Simulation summary

compound	system	theory	remark	mean length of the bonds involved in the stretch [angstrom]
α-cristobalite SiO2(101) with 4.9 single silanols per nm²	band of the Si-O stretch of OH bonded to Si (mixed with the motion of the slab's own bonds; bend of OH bonded to Si; the higher in wavenumber of 2 such; 2 modes per cell) at the reacting site after the step O-H* + SiMe3(NEt2) → O-SiMe2(NEt2)* + CH4, 1.6 nm² cell	DFT-PBEsol	the product may have lower forms	1.627